Al4CuPt (R-3m, #166), neutral Pt-on-Al antisite (10-fold site), supercell size: 24 atoms, reference: pure elements by PBEsol (remark: doubtful: a label or description may not fit the structure that was computed) => E_f -0.1 eV